## GeIn2Te4, sheet
r²SCAN results
WF: 5.33 eV